First-principles data

| compound | system | theory | remark | nuclear quadrupole coupling constant C_Q of ⁶⁷Zn [MHz] |
|---|---|---|---|---|
| am-InGaZnO4 | Zn atom (bonded to 4 O; 3.82 Å from the defect) at interstitial H (charge -1; as a hydroxyl; nearest metals Zn at 2.6 Å, Zn at 2.7 Å, In at 2.7 Å, In at 2.9 Å and Zn at 3.4 Å) | LAK on r2SCAN geometries | such values missed their lab check; a learned potential made the glass; it may ionize in a larger cell; metals trap two of the electrons, and in HSE06 such forms are almost never as stable as charge +1 | 19.3 |